DFT results

GGA-PBEsol predicts that CCl₂N₂Yb₂ in C2/m has a ⟨dNN⟩ (Yb site, 3-fold coordination) of 2.385 Å.